DFT results

When a zero-bias MIM junction of FE Hf$_{0.5}$Zr$_{0.5}$O$_{2}$(001) (Pca2_1) with Mo(110) on both sides (8 cation planes thick, ordered alloy, bcc Mo strained to fit the film, abrupt single-domain model, polarization counted from cubic fluorite, with 1/2 O removed for each outermost cation at its top interface, polarized toward the top interface) is calculated with TASK on r2SCAN+rVV10 geometries (remark: not checked against measurements), the change in electron barrier height at the top interface relative to the stoichiometric interface is -0.50 eV.